TaN/o-Hf0.5Zr0.5O2/TaN stack in short circuit ((001)-oriented Pca2_1 film, Ta-terminated (111) electrodes), 8 cation planes thick, ordered alloy, rock-salt TaN strained to fit the film, abrupt single-domain model, polarization counted from cubic fluorite, with 1/2 H added for each outermost cation at its top interface, polarized toward the top interface | TASK on r2SCAN+rVV10 geometries (remark: the same calculation in HSE06 missed its lab check; an electrode reconstructed) | electron Schottky barrier height with polarization pointing away from the interface 1.30 eV | n-type SBH (polarization into the interface) 1.07 eV | hole injection barrier at the electrode from which the polarization points away 4.06 eV | Φp (P pointing toward the interface) 4.30 eV
slab of Pca2_1 Hf0.5Zr0.5O2(111) in contact on both sides with the (111) surface of short-circuited rhodium electrodes, 10 cation planes thick, ordered alloy, fcc Rh strained to fit the film, abrupt single-domain model, polarization counted from cubic fluorite | LDA on r2SCAN+rVV10 geometries (remark: the same calculation in HSE06 missed its lab check) | electron Schottky barrier height with polarization pointing away from the interface 1.76 eV | n-type SBH (polarization into the interface) 1.84 eV | hole injection barrier at the electrode from which the polarization points away 2.22 eV | Φp (P pointing toward the interface) 2.13 eV
TiN/o-Hf0.5Zr0.5O2/TiN stack in short circuit ((001)-oriented Pca2_1 film, Ti-terminated (111) electrodes), 8 cation planes thick, ordered alloy, rock-salt TiN strained to fit the film, single domain, polarization counted from cubic fluorite, with Al in place of all the outermost cations and 1/2 O removed for each outermost cation at its top interface, polarized away from the top interface | TASK on r2SCAN+rVV10 geometries (remark: the same calculation in HSE06 missed its lab check; the film became distorted at an interface) | electron Schottky barrier height with polarization pointing away from the interface 1.72 eV | n-type SBH (polarization into the interface) 0.53 eV | hole injection barrier at the electrode from which the polarization points away 3.59 eV | Φp (P pointing toward the interface) 4.79 eV
a shorted capacitor of wurtzite Al0.86B0.14N (0001) between N-ended WN(0001) electrodes, 8 cation planes thick, ordered alloy with zigzag chains of the rarer cation, NiAs-type WN strained to fit the film, abrupt single-domain model | spin-polarized r2SCAN+rVV10 on geometries relaxed without spin (remark: the same calculation in HSE06 missed its lab check; the electrode is strained by up to 5.5%; an electrode reconstructed) | electron Schottky barrier height with polarization pointing away from the interface 4.21 eV | n-type SBH (polarization into the interface) 4.77 eV | hole injection barrier at the electrode from which the polarization points away 0.94 eV | Φp (P pointing toward the interface) 0.38 eV
a shorted capacitor of wurtzite Al0.67Sc0.33N (0001) on Pt(111) and under W-ended WN(0001), 8 cation planes thick, ordered alloy with zigzag chains of the rarer cation, fcc Pt and NiAs-type WN strained to fit the film, abrupt single-domain model, polarized toward the top interface | r2SCAN+rVV10 (remark: the same calculation in HSE06 missed its lab check) | electron Schottky barrier height with polarization pointing away from the interface 1.81 eV | n-type SBH (polarization into the interface) 1.50 eV | hole injection barrier at the electrode from which the polarization points away 1.42 eV | Φp (P pointing toward the interface) 1.74 eV